r²SCAN run on trigonal Ti2TaW2N5 (P3m1), neutral W-on-Ti antisite defect (W_Ti) (site 2 of 2), supercell of 40 atoms finished: electronic DOS in a window of about ±0.4 eV centered on the Fermi energy = 0.362 states/eV per atom